{"compound": "TaV4W", "space_group": "F-43m", "method": "PBEsol+DMFT", "largest persistent d-electron local moment in the paramagnet [μB]": 0.000, "largest unscreened (instantaneous) d-shell local moment [μB]": 1.847, "ratio of the quasiparticle effective mass to the band mass": 1.177}
{"compound": "FeSn2", "space_group": "I4/mcm", "method": "PBEsol+DMFT", "remark": "not the ground state", "largest persistent d-electron local moment in the paramagnet [μB]": 1.438, "largest unscreened (instantaneous) d-shell local moment [μB]": 2.147, "ratio of the quasiparticle effective mass to the band mass": 3.919}
{"compound": "CaPdPtGa2", "space_group": "#119", "method": "PBEsol+DMFT", "largest persistent d-electron local moment in the paramagnet [μB]": 0.025, "largest unscreened (instantaneous) d-shell local moment [μB]": 0.708, "ratio of the quasiparticle effective mass to the band mass": 1.006}
{"compound": "FeC2N2S2", "space_group": "#12", "system": "+1.5% uniaxial deformation along [100], cell otherwise fixed", "method": "PBEsol+DMFT", "remark": "not the ground state", "largest persistent d-electron local moment in the paramagnet [μB]": 3.769, "largest unscreened (instantaneous) d-shell local moment [μB]": 3.810}
{"compound": "Ti4AlN2S", "space_group": "P-6m2", "method": "PBEsol+DMFT", "largest persistent d-electron local moment in the paramagnet [μB]": 0.118, "largest unscreened (instantaneous) d-shell local moment [μB]": 1.551, "ratio of the quasiparticle effective mass to the band mass": 1.195}
{"compound": "NiBi2", "space_group": "#12", "system": "uniaxially strained by +2.4% along [001]", "method": "PBEsol+DMFT", "largest persistent d-electron local moment in the paramagnet [μB]": 0.047, "largest unscreened (instantaneous) d-shell local moment [μB]": 0.963, "ratio of the quasiparticle effective mass to the band mass": 1.152}
{"compound": "FeAs2", "space_group": "Pnnm", "method": "PBEsol+DMFT", "largest persistent d-electron local moment in the paramagnet [μB]": 0.190, "largest unscreened (instantaneous) d-shell local moment [μB]": 1.604}
{"compound": "Ti2Se3", "space_group": "R-3c", "system": "-0.5% biaxial strain in the (0001) plane", "method": "PBEsol+DMFT", "largest persistent d-electron local moment in the paramagnet [μB]": 0.293, "largest unscreened (instantaneous) d-shell local moment [μB]": 1.558, "ratio of the quasiparticle effective mass to the band mass": 1.311}
{"compound": "ordered Zr0.5Ti0.5Si", "space_group": "#31", "method": "PBEsol+DMFT", "largest persistent d-electron local moment in the paramagnet [μB]": 0.039, "largest unscreened (instantaneous) d-shell local moment [μB]": 1.631, "ratio of the quasiparticle effective mass to the band mass": 1.079}
{"compound": "VPbO2", "space_group": "R-3m", "method": "PBEsol+DMFT", "largest persistent d-electron local moment in the paramagnet [μB]": 1.948, "largest unscreened (instantaneous) d-shell local moment [μB]": 2.158}
{"compound": "CaF2-type nickel disilicide", "system": "+0.75% biaxial strain parallel to (110)", "method": "PBEsol+DMFT", "largest persistent d-electron local moment in the paramagnet [μB]": 0.040, "largest unscreened (instantaneous) d-shell local moment [μB]": 0.975, "ratio of the quasiparticle effective mass to the band mass": 1.063}
{"compound": "V2Fe", "space_group": "#164", "system": "at 5 gigapascals", "method": "PBEsol+DMFT", "largest persistent d-electron local moment in the paramagnet [μB]": 0.166, "largest unscreened (instantaneous) d-shell local moment [μB]": 1.863, "ratio of the quasiparticle effective mass to the band mass": 1.278}
{"compound": "Na3VS2Se2", "space_group": "#42", "method": "PBEsol+DMFT", "largest persistent d-electron local moment in the paramagnet [μB]": 0.000, "largest unscreened (instantaneous) d-shell local moment [μB]": 1.703}
{"compound": "CoGe", "space_group": "Pnma", "method": "PBEsol+DMFT", "largest persistent d-electron local moment in the paramagnet [μB]": 0.215, "largest unscreened (instantaneous) d-shell local moment [μB]": 1.377, "ratio of the quasiparticle effective mass to the band mass": 1.436}
{"compound": "Hf2TiSiC4", "space_group": "#156", "method": "PBEsol+DMFT", "largest persistent d-electron local moment in the paramagnet [μB]": 0.011, "largest unscreened (instantaneous) d-shell local moment [μB]": 1.461}
{"compound": "ordered ZrTiGe0.5Si0.5", "space_group": "#99", "method": "PBEsol+DMFT", "largest persistent d-electron local moment in the paramagnet [μB]": 0.308, "largest unscreened (instantaneous) d-shell local moment [μB]": 1.658, "ratio of the quasiparticle effective mass to the band mass": 1.252}
{"compound": "Ag4Ni", "space_group": "C2/m", "method": "PBEsol+DMFT", "largest persistent d-electron local moment in the paramagnet [μB]": 0.468, "largest unscreened (instantaneous) d-shell local moment [μB]": 1.022, "ratio of the quasiparticle effective mass to the band mass": 2.331}
{"compound": "HfTi2IrAu2Al3", "space_group": "#38", "method": "PBEsol+DMFT", "largest persistent d-electron local moment in the paramagnet [μB]": 0.196, "largest unscreened (instantaneous) d-shell local moment [μB]": 1.610, "ratio of the quasiparticle effective mass to the band mass": 1.135}
{"compound": "ordered TaW0.5Mo0.5C2", "space_group": "#38", "method": "PBEsol+DMFT", "largest persistent d-electron local moment in the paramagnet [μB]": 0.075, "largest unscreened (instantaneous) d-shell local moment [μB]": 1.705, "ratio of the quasiparticle effective mass to the band mass": 1.015}
{"compound": "Ir2Ru", "space_group": "#71", "method": "PBEsol+DMFT", "largest persistent d-electron local moment in the paramagnet [μB]": 0.122, "largest unscreened (instantaneous) d-shell local moment [μB]": 1.572, "ratio of the quasiparticle effective mass to the band mass": 1.075}
{"compound": "HfRh2Zn", "space_group": "#71", "method": "PBEsol+DMFT", "largest persistent d-electron local moment in the paramagnet [μB]": 0.021, "largest unscreened (instantaneous) d-shell local moment [μB]": 1.156, "ratio of the quasiparticle effective mass to the band mass": 1.041}
{"compound": "TaNiSi", "space_group": "#216", "method": "PBEsol+DMFT", "largest persistent d-electron local moment in the paramagnet [μB]": 0.043, "largest unscreened (instantaneous) d-shell local moment [μB]": 1.034, "ratio of the quasiparticle effective mass to the band mass": 1.054}
{"compound": "kotulskite (palladium monotelluride)", "method": "PBEsol+DMFT", "largest persistent d-electron local moment in the paramagnet [μB]": 0.031, "largest unscreened (instantaneous) d-shell local moment [μB]": 0.747, "ratio of the quasiparticle effective mass to the band mass": 1.032}
{"compound": "ScAlRu2", "space_group": "#225", "method": "PBEsol+DMFT", "largest persistent d-electron local moment in the paramagnet [μB]": 0.130, "largest unscreened (instantaneous) d-shell local moment [μB]": 1.440, "ratio of the quasiparticle effective mass to the band mass": 1.162}
{"compound": "tricobalt nitride", "space_group": "#182", "method": "PBEsol+DMFT", "largest persistent d-electron local moment in the paramagnet [μB]": 0.567, "largest unscreened (instantaneous) d-shell local moment [μB]": 1.576, "ratio of the quasiparticle effective mass to the band mass": 2.168}
{"compound": "Ba2FeO2F2", "space_group": "#139", "method": "PBEsol+DMFT", "largest persistent d-electron local moment in the paramagnet [μB]": 3.815, "largest unscreened (instantaneous) d-shell local moment [μB]": 3.843}
{"compound": "alpha-PbO2-type titania", "method": "PBEsol+DMFT", "largest persistent d-electron local moment in the paramagnet [μB]": 0.028, "largest unscreened (instantaneous) d-shell local moment [μB]": 1.155}
{"compound": "MgRhN", "space_group": "P42/mmc", "method": "PBEsol+DMFT", "largest persistent d-electron local moment in the paramagnet [μB]": 0.070, "largest unscreened (instantaneous) d-shell local moment [μB]": 1.233, "ratio of the quasiparticle effective mass to the band mass": 1.103}
{"compound": "ordered RhSn1.5Ge0.5", "space_group": "#42", "system": "using the Rh2InSn3 cell parameters", "method": "PBEsol+DMFT", "largest persistent d-electron local moment in the paramagnet [μB]": 0.052, "largest unscreened (instantaneous) d-shell local moment [μB]": 1.174, "ratio of the quasiparticle effective mass to the band mass": 1.067}
{"compound": "PdPtF6", "space_group": "#148", "system": "uniaxially strained by +0.5% along [0001]", "method": "PBEsol+DMFT", "largest persistent d-electron local moment in the paramagnet [μB]": 1.766, "largest unscreened (instantaneous) d-shell local moment [μB]": 1.834}
{"compound": "MnCo2Pb", "space_group": "#225", "method": "PBEsol+DMFT", "largest persistent d-electron local moment in the paramagnet [μB]": 3.663, "largest unscreened (instantaneous) d-shell local moment [μB]": 3.792}
{"compound": "Ba2VO4", "space_group": "I4/mmm", "system": "+1% biaxial strain in the (100) plane", "method": "PBEsol+DMFT", "largest persistent d-electron local moment in the paramagnet [μB]": 0.967, "largest unscreened (instantaneous) d-shell local moment [μB]": 1.558}